DFT results

B3LYP-D4/C-PCM with 12 explicit outer waters predicts that [Hf(C6H5O3)(OH)3(H2O)2] in aqueous solution (pentagonal bipyramidal, singlet, ligand bound by 1 carbonyl O and 1 phenolic O; ligand, in any protonation state: maltolate) has a mean Hf–OAr bond length of 2.214 angstrom, a mean Hf–O=C bond length of 2.246 angstrom, a ⟨r(Hf–OOH)⟩ of 2.094 angstrom, an average Hf–O distance to the coordinated water molecules of 2.279 angstrom, a H-bond count with outer waters (solute as donor) of 5 and a number of hydrogen bonds accepted from outer-sphere water molecules of 8.